{"compound": "vanadium monosulfide (VS)", "space_group": "P6̄m2", "method": "HSE12", "calculated band-gap energy [eV]": 0.0}
{"compound": "Mn₂Ga₂S₅", "space_group": "P3̄m1", "method": "optB88-vdW", "remark": "not the ground state", "total magnetic moment per atom [μ_B/atom]": 1.0}
{"compound": "Ti2Nb4NiRu5", "space_group": "I4/mmm", "method": "optB86b-vdW", "remark": "doubtful: it includes the strain energy of another functional's geometry", "excess enthalpy over a mechanical mixture of P4/mmm TiNb₂Ru₃ and P4/mmm TiNb₂Ni₃ [meV per atom]": -9.424}
{"compound": "HfMoS₃Te", "space_group": "P3m1", "system": "at a pressure of 4 GPa", "method": "rVV10", "density of electronic states g(E) within roughly 0.2 eV on either side of the Fermi level [states/eV per atom]": 0.670}
{"compound": "ordered HgSe₀.₇₅Te₀.₂₅", "space_group": "R3m", "system": "(112̄0) in-plane biaxial strain of -1.2%", "method": "PBEsol", "remark": "without LO-TO splitting", "top zone-centre optical mode [1/cm]": 175}
{"compound": "Ba₂Sc₂P₂C", "space_group": "I4/mmm", "system": "at the lattice parameters of Ba₂Sc₂P₂O", "method": "PBEsol", "mean nearest-neighbour (NN) spacing [Å]": 2.521, "⟨dNN⟩ (C site, 4-fold coordination) [Å]": 2.100}
{"compound": "trinickel silicide (Ni₃Si)", "space_group": "Fm3̄m", "method": "PBEsol", "cell volume per atom [Å³/atom]": 10}
{"compound": "YScInN₃", "space_group": "Imm2", "method": "PET-OMat-S+D3(BJ) (machine-learned potential)", "G_VRH [GPa]": 103.2, "Hill Young's modulus EH [GPa]": 258.0, "isotropic Poisson ratio (VRH)": 0.250, "longitudinal sound speed in the polycrystalline material [km s⁻¹]": 7.021, "transverse sound velocity vt of the polycrystalline aggregate [km s⁻¹]": 4.051, "θD from the mean sound velocity [K]": 572.5}